* ordered In0.75Ga0.25Bi (I-42m), (001) facet, film thickness 14.7 Å: GGA-PBEsol mean nearest-neighbour distance 2.982 angstrom, distance between the top and bottom atomic planes of the slab 13.33 angstrom, shortest interatomic distance 2.892 angstrom
* Al3P2As, (100)-oriented film, film thickness ~8 Å, {110}-oriented with respect to the parent cubic axes, N in place of the outermost As: GGA-PBE electron affinity 3.88 eV
* LaScNb2O8 (I-4), neutral niobium vacancy (VNb) (site 1 of 2), 24-atom supercell: GGA-PBE total magnetic moment per cell 5 Bohr magnetons
* BC8, two-dimensional (2D) nanosheet, two solute atoms far from each other: RPBE (remark: doubtful: it includes the strain energy of another functional's geometry) pairwise interaction energy ΔE_int (positive = repulsive) 0.281 eV
* In2TeSe (P63mc): MACE-MPA-0+D3(BJ) (machine-learned potential) C44 6.05 GPa, Poisson's ratio (Hill) 0.311
* Sr3CaZn2W2O12 (P1): RPBE (remark: doubtful: it includes the strain energy of another functional's geometry) E_form -2.21 eV atom⁻¹
* SnF2 (tin difluoride) (P41212), (001) facet, film thickness 19.3 Å: RPBE (remark: doubtful: it includes the strain energy of another functional's geometry) E_surf 0.13 J m⁻²
* CdSb (Pbca), (010) surface, 8.2 Å film: PBE+D3(BJ) (remark: doubtful: it includes the strain energy of another functional's geometry) E_surf 0.61 J m⁻²